Compound  Space group  System  Theory  Remark  Highest zone-center phonon [cm⁻¹]
tetragonal ZrSiTe (zirconium silicon telluride)  P4/nmm, No. 129  (100) plane strained biaxially by -0.5%  PET-OMat-S+D3(BJ) (machine-learned potential)  without LO-TO splitting  350